Computed values

With HSE06, we obtain for the (110) surface of Cs4TlCl5 [I4] (7.6 Å film) a calculated smallest valence-to-conduction band gap at the same k-point of 5.055 eV.